DFT results

Calculations on a surface Cu atom (bonded to 9 Cu, and to 2 Si of the adsorbate; 0.1 Å above the adsorbate-free surface's top heavy atom; one of 2 alike) beside intact adsorbed Si3H8 on bare Cu(111) (coverage 1.14 per nm²) with RPBE ΔSCF on r2SCAN+rVV10 geometries (remark: its lab check passed, but had no case like this; partly dissociated, with a bond stretched by over 18%) yield a core-level Cu 2p3/2 binding energy (from the Fermi level, calibrated to one measured line) of 933.43 eV and a core-level Cu 2p3/2 binding-energy shift (relative to the substrate's own line) of 0.62 eV.